NbO(PO4) (Pna21) by r2SCAN meta-GGA (remark: signs depend on the cell's orientation) → ionic Pockels tensor component r23^ion 2.69 pm/V, ionic Pockels tensor component r33^ion -0.61 pm/V, ionic Pockels tensor component r42^ion 0.28 pm/V, ionic Pockels tensor component r51^ion 0.10 pm/V, ionic Pockels tensor component r13^ion 0.03 pm/V
Al2Mg2Se5 (P-3m1, trigonal) by r²SCAN + SOC → a-axis Seebeck coefficient αa (undoped, T = 900 K) -749 uV/K, undoped thermopower at 900 K with ∇T along c -1080 uV/K
TiCu4Se4 (I-42m, tetragonal), valence-band holes by r²SCAN + SOC (remark: The undoped crystal's own electrons and holes change the coefficient by 10 μV/K or more up to 10¹⁸ per cm³ at 900 K, and the second set's often at heavier doping and lower temperature too. Those values hang on the gap, and on giving electrons and holes the same relaxation time. r2SCAN usually makes a gap too narrow. HSE06 gives these bands a gap of 2.05 eV) → maximum S²σ/τ at 300 K 28 ×10¹⁰ W/(m K² s), maximum S²σ/τ at 600 K 51 ×10¹⁰ W/(m K² s), maximum S²σ/τ at 900 K 59 ×10¹⁰ W/(m K² s)
CuCo3Sn2S8 (Imm2) by r2SCAN meta-GGA → rms displacement u_rms of Cu along [100] at T = 298 K 0.099 Å, rms displacement of Cu along the b axis at 298 K 0.111 Å, Cu c-axis RMS displacement at 298 K 0.102 Å, rms displacement u_rms of Co along [100] at T = 298 K 0.076 Å, rms displacement of Co along the b axis at 298 K 0.075 Å, Co c-axis RMS displacement at 298 K 0.074 Å